| Compound | Symmetry | Case | Method | Remark | Ionization potential (IP) [eV] | experimental value |
|---|---|---|---|---|---|---|
| CdTeMoO6 | P-421m | sheet, 1 layer | PBE0@PBE | - | 9.32 | - |
| delafossite CuLaO2 | No. 166 | (11-20) surface, t_film = 5.7 Å | GGA-PBEsol | - | 3.31 | - |
| trigonal MgCd2O3 (magnesium cadmium oxide) | No. 156 | (11-20) surface, t_film = 5.1 Å | GGA-PBEsol | - | 5.53 | - |
| InAlCTe | R3m | (11-20) surface, 7.1 Å film | GGA-PBE | - | 4.58 | - |
| Li3PSe4 | I-42m | (100) surface, 14.9 Å film | GGA-PBE | - | 5.34 | - |
| HfS2 | P63/mmc | sheet, 4 layers | rVV10 | - | 6.44 | - |
| zinc-blende CdSe | - | (110) surface, t_film = 6.6 Å | revPBE | - | 5.57 | CdSe (wurtzite, P63mc): ionisation energy 6.62 eV ((110) face, photothreshold) |
| Sc2SeTe2 | - | sheet | GGA-PBE | doubtful | 5.44 | - |
| WSeTe | - | sheet | HSE | doubtful | 5.68 | - |
| SiO2 | - | (110) film, about 11 Å thick, with S for the outermost O | HSE | - | 7.89 | - |
| hexagonal BiTeCl | No. 186 | sheet, 2-layer-thick film | PBE+D3(BJ) | doubtful | 6.85 | - |
| α-GeTe | - | (11-20) surface, t_film = 16.9 Å | HSE06@PBE | - | 4.96 | - |
| Hg2P3Cl | C2/c | (001) surface, 3.7 Å film | PBE+D3 | - | 5.31 | - |
| tetragonal CaWO4 (calcium tungsten oxide) | No. 88 | (001) surface, t_film = 8.6 Å | GGA-PBE | - | 7.63 | - |
| 2H-WTe2 | - | sheet, 3-layer-thick film | DFT-LDA | - | 4.94 | - |
| trigonal Zn4SSeTe2 | No. 156 | (11-20) surface, t_film = 10.2 Å | GGA-PBEsol | - | 5.30 | - |
| tetragonal HfO2 (hafnium oxide) | No. 137 | (100) surface, t_film = 7.2 Å | PW91 | - | 5.89 | - |
| MgCdZn2Te4 | Cm | (010) surface, 6.6 Å film | LAK | - | 5.50 | - |
| CaAlAs | P3m1 | (11-20) surface, 4.0 Å film | r²SCAN | - | 3.84 | - |
| CaC2-I | - | (110) surface, t_film = 8.1 Å | HSE06@PBE | - | 5.80 | - |
| NaZnP | P4/nmm | (100) surface, 12.0 Å film | PBE+D3(BJ) | - | 3.68 | - |
| ScAlN2 | P4/mmm | (110) surface, 8.7 Å film | GGA-PBEsol | - | 3.73 | - |
| trigonal Ge5C | No. 156 | (11-20) surface, t_film = 7.5 Å | GGA-PBEsol | - | 4.53 | - |
| Pt4Se5S3 | - | sheet | GGA-PBEsol | doubtful | 5.77 | - |
| wurtzite InSb | - | (11-20) surface, t_film = 9.2 Å | DFT-LDA | - | 4.93 | InSb (F-43m): ionisation energy 4.77 eV (photothreshold) |
| hexagonal HfSiC2 | No. 186 | (11-20) surface, t_film = 8.4 Å | HSE06@PBE | - | 4.02 | - |
| monoclinic PbSbS2Br | No. 12 | (100) surface, t_film = 13.7 Å | GGA-PBEsol | - | 5.30 | - |
| monoclinic Ga2S3 | - | (010) surface, t_film = 13.1 Å | GGA-PBE | - | 6.17 | - |
| trigonal MgZn5O6 (magnesium zinc oxide) | No. 157 | (10-10) surface, t_film = 4.9 Å | PBEsol+D3 | - | 5.93 | - |
| BaTlSiH | P3m1 | (11-20) surface, 6.8 Å film | DFT-LDA | - | 3.97 | - |
| monoclinic Bi4SeS5 | No. 6 | sheet, 1L nanosheet | revPBE+D3 | doubtful | 6.12 | - |
| BaBiO2Cl | Cmcm | (100) surface, 11.6 Å film | r²SCAN | - | 6.24 | - |